Computed values

When Al2BiSbTe4 [P2/m] is calculated with DFT-r2SCAN, the density is 6.541 g/cm³, the mean distance to the nearest neighbour is 2.983 Å, the lattice constant a is 7.264 Å, the lattice constant b is 4.185 Å, the lattice constant c is 7.855 Å and the β of the conventional cell is 107.9 °. We ran DFT-HSE06 on HfTiAl₂ [No. 123] and found that its density of states within about 0.2 eV of the Fermi level is 0.558 states/eV per atom, its mean Fermi velocity is 5.329 10⁵ m/s, its shear modulus (Hill average) is 78.34 GPa, its Young's modulus (Hill average) is 192.0 GPa, its elastic constant C11 is 193.3 GPa and its elastic constant C12 is 85.46 GPa. We ran DFT-PBEsol on PdAuMg [No. 107] and found that its volume is 16 Å³/atom. When Ag₆Ga [No. 12] is calculated with DFT-PBEsol, the density of states within about 0.2 eV of the Fermi level is 0.281 states/eV per atom, the shear modulus (Hill average) is 29.13 GPa, the Young's modulus (Hill average) is 80.57 GPa, the Poisson's ratio (Hill average) is 0.383, the longitudinal speed of sound in a polycrystal is 3.862 km/s and the transverse speed of sound in a polycrystal is 1.682 km/s.